Calculated properties

an extra Ni atom in amorphous SrTiO3, charge +2, mean over cells by DD-PBE0 on r2SCAN geometries (remark: not checked against measurements; a learned potential made the glass) => activation barrier for moving 10 Å from the ground-state site 2.22 eV
additional lanthanum atom in the amorphous In2O3 matrix, charge +3, mean over cells by DD-PBE0 on r2SCAN geometries (remark: not checked against measurements; a learned potential made the glass; a lower path may be missing) => activation barrier for moving 10 Å from the ground-state site 3.93 eV
additional zinc atom in the amorphous SrTiO3 matrix, charge +2, mean over cells by PBEsol on r2SCAN geometries (remark: not checked against measurements; a learned potential made the glass) => activation barrier for moving 10 Å from the ground-state site 1.77 eV
additional lanthanum atom in the amorphous SrTiO3 matrix, charge +3, mean over cells by PBEsol on r2SCAN geometries (remark: not checked against measurements; a learned potential made the glass; a lower path may be missing) => activation barrier for moving 10 Å from the ground-state site 3.99 eV
an extra In atom in densified amorphous SiO2, charge +1, mean over cells by r2SCAN meta-GGA (remark: not checked against measurements; the glass is a bond-switching model) => activation barrier for moving 10 Å from the ground-state site 2.36 eV
additional cobalt atom in the amorphous HfAl2O5 matrix, charge 0, mean over cells by HSE06 on r2SCAN geometries (remark: not checked against measurements; a learned potential made the glass; charge or spin leaves the guest in some cells; an electronic state is unsure) => activation barrier for moving 10 Å from the ground-state site 2.35 eV
additional gold atom in the amorphous Si3N4 matrix, charge +1, mean over cells by HSE06 on r2SCAN geometries (remark: not checked against measurements; a learned potential made the glass; the guest binds to a flaw of the glass in some cells; a lower path may be missing) => activation barrier for moving 10 Å from the ground-state site 3.81 eV
Ge interstitial defect in hydrogenated amorphous silicon nitride with excess Si (SiN:H, 13 at.% H), charge 0, mean over cells by HSE06 on r2SCAN geometries (remark: not checked against measurements; the glass is a bond-switching model) => activation barrier for moving 10 Å from the ground-state site 3.43 eV
additional tungsten atom in the amorphous HfO2 matrix, charge +5, mean over cells by DD-PBE0 on r2SCAN geometries (remark: not checked against measurements; a learned potential made the glass; a saddle is unconfirmed; a lower path may be missing) => activation barrier for moving 10 Å from the ground-state site 6.94 eV
extra La atom in amorphous SiO2 with one OH group per six Si, charge +1, mean over cells by PBEsol on r2SCAN geometries (remark: not checked against measurements; the glass is a bond-switching model; charge or spin leaves the guest in some cells; a saddle is unconfirmed; a lower path may be missing) => activation barrier for moving 10 Å from the ground-state site 4.31 eV
additional antimony atom in the amorphous AlN matrix, charge +1, mean over cells by DD-PBE0 on r2SCAN geometries (remark: not checked against measurements; a learned potential made the glass; a lower path may be missing) => activation barrier for moving 10 Å from the ground-state site 5.59 eV
an extra W atom in amorphous GeS2, charge 0, mean over cells by PBEsol on r2SCAN geometries (remark: not checked against measurements; a learned potential made the glass; a saddle is unconfirmed; the guest binds to a flaw of the glass in some cells; a lower path may be missing) => activation barrier for moving 10 Å from the ground-state site 4.32 eV